Q: What does PET-OMat-S (machine-learned potential) give for C4 Ge2 Pb3 Si3 (Cm, #8)?
A: The formation energy is 0.71 eV per atom.

Task: estimate the r2SCAN result for neutral Yb_In in In1 Pd2 Yb2 (P4/mbm, #127) (calculated in a cell of 40 atoms).
Answer: mean outward relaxation of the nearest neighbours around the defect 0.033 Å and maximum change in position of a host atom 0.174 Å

Task: estimate the r2SCAN+SOC result for Pt_Cu in Cu1 Sc2 Si3 (Fmmm, #69) (1-in-6 replacement).
Answer: mean density of states in a window of roughly ±0.4 eV centred on E_F 0.347 states/eV per atom

Task: estimate the HSE06 result for the (0001) face of Mo1 Ta2 Ti6 (P-3, #147) (d_slab = 11.2 Å) (remark: doubtful: the cells may differ in a second way, such as a distortion that only some of them made, so their differences needn't come from the stated change).
Answer: mean density of states in a window of roughly ±0.2 eV centred on E_F 0.975 states/eV per atom

Q: What does r2SCAN+rVV10 give for a 2D sheet of F2 Ni1 S6 (C2/m, #12) (2-layer) (remark: not the ground state; doubtful: the k-points may have missed a band edge, or a crossing of bands)?
A: The EA is 4.57 eV.

Task: estimate the HSE06 result for neutral V_B in B2 Hg1 O6 Sn1 (R-3, #148) (40 atoms per supercell, pure elements as reference) (remark: doubtful: it includes the strain energy of another functional's geometry).
Answer: formation energy 11.39 eV

Task: estimate the r2SCAN+SOC result for As3 Y5 (P-31m, #162).
Answer: mean density of states in a window of roughly ±0.4 eV centred on E_F 0.669 states/eV per atom

Q: What does r2SCAN+rVV10 give for Ag_Mg in AlB2-type MgB2 (P6/mmm, #191) (1-in-24 replacement)?
A: The mean density of states in a window of roughly ±0.4 eV centred on E_F is 0.206 states/eV per atom.

Task: estimate the HISS result for the (100) face of Mo1 O3 Y1 (Pnma, #62) (d_slab = 11.8 Å) (remark: not the ground state; doubtful: it includes the strain energy of another functional's geometry).
Answer: E_surf 1.65 J/m^2

Task: estimate the r2SCAN result for Cl_S (site 1 of 6) in Mo1 S3 Ta1 Te1 (Pm, #6) (1-in-12 replacement).
Answer: mean density of states in a window of roughly ±0.4 eV centred on E_F 0.422 states/eV per atom

Task: estimate the r2SCAN+rVV10 result for Y_Ba (site 2 of 2) in hexagonal BaFeO3 (1-in-6 replacement) (remark: doubtful: it includes the strain energy of another functional's geometry).
Answer: substitutional energy -1.47 eV

Task: estimate the r2SCAN+SOC result for Hf_Ti in Te1 Ti2 (I4/mmm, #139) (1-in-18 replacement) (remark: doubtful: it includes the strain energy of another functional's geometry).
Answer: substitutional energy 0.35 eV

Task: estimate the r2SCAN result for K_Gd (site 1 of 2) in Gd2 O3 (Ia-3, #206) (1-in-16 replacement).
Answer: net spin magnetisation per cell 103 μ_B and highest spin magnetic moment among all atomic sites 6.891 μ_B

Task: estimate the HSE06 result for the (100) face of S4 Sn1 Zr1 (P21, #4) (d_slab = 6.2 Å).
Answer: calculated E_gap 2.53 eV

Q: What does PBEsol give for neutral Ga_i in Al5 As1 Ga3 P7 (R3m, #160) (calculated in a cell of 48 atoms)?
A: The calculated largest eigenvalue gap in the neighborhood of the Fermi level is 1.183 eV and the calculated HOMO-LUMO gap is 0.000 eV.

Q: What does HSE06 give for a neutral Zn-on-Cd antisite (site 2 of 3) in Cd3Zn5Se8 (Pmm2) (32-atom cell)?
A: The calculated largest eigenvalue gap in the neighborhood of the Fermi level is 1.952 eV and the calculated HOMO-LUMO gap is 1.952 eV.

Task: estimate the HSE06 result for the (100) surface of NaCoF3 (Pnma) (5.6 Å film) (remark: not the ground state).
Answer: E_surf 0.49 J/m^2

Task: estimate the r2SCAN result for Cr1 K1 Li1 Se4 Ti1 (P2/m, #10).
Answer: atomic volume 21.8 A^3/atom

Q: What does r2SCAN give for C_Ge in Ge1 Si5 (P2, #3) (1-in-8 replacement)?
A: The a is 5.426 Å, the cell parameter along the b axis is 5.426 Å, the c-axis lattice parameter is 8.572 Å, the doped-site bond distance d_avg, averaged over the 4 nearest neighbours is 2.005 Å and the ΔV/V (per-atom volumes) is -2.791 %.

Task: estimate the r2SCAN result for neutral Hf_Cu in Cu4 Hf1 Zn1 (F-43m, #216) (24 atoms per supercell, pure elements as reference).
Answer: formation energy 2.45 eV

Q: What does CHGNet 0.3.0 (machine-learned potential) give for the (0001) face of Rh1 Ru2 (P-3m1, #164) (d_slab = 12.8 Å)?
A: The E_surf is 1.43 J/m^2.

Task: estimate the HSE06 result for the (010) face of As1 Ba2 Hg1 Sb1 (P21/m, #11) (d_slab = 9.4 Å).
Answer: calculated E_gap 1.38 eV

Q: What does WC give for SrZnSn2 (P21/m)?
A: The wavenumber of the lowest-lying optical phonon at the Brillouin zone centre (negative if imaginary) is 52.24 cm⁻¹.

Task: estimate the rVV10 result for vanadium incorporated on the Hf sublattice in Hf2 Se8 Ti1 Zr1 (C2/m, #12) (1-in-8 replacement).
Answer: substitutional energy 2.25 eV